Calculated properties

Formula & Symmetry & System & Theory & Volume [Å^3/atom] \\
\hline
Ca$_{3}$Ga & Fm$\bar{3}$m & 2 GPa & LDA & 26.5 \\